Formula  Space group  Functional  Formation energy [eV/atom]
BiSb3Se6  R3m  PBE+D3  -0.28